HSE06 predicts that SbSc2Se (space group P4/mmm, no. 123) has a volume of 22.8 Å³ per atom.